r²SCAN+rVV10 predicts that Ca3SnBi4 (#31) has a heat of formation of -0.7 eV atom⁻¹.
r²SCAN+rVV10 predicts that Ba4PdAs (#10) has a bulk modulus B0 of 14 GPa.
r²SCAN gives HfCoRu2C (#123) a D(EF) with spin-orbit interaction of 0.26 per eV per atom and an atomisation energy per atom including spin-orbit effects of 6.40 eV atom⁻¹.
r²SCAN+rVV10 gives LaPdBi2 (#129) a DOS(EF) of 0.67 per eV per atom.